Computed values

[r²SCAN] α-quartz O2Si in P3221, S–As complex (S_{O}–As_{Si}), charge -1, atom: S with 1 Si at 2.08 Å and 1 As at 2.28 Å, part of the defect: QTAIM atomic charge of S in the ground state = -1.06 e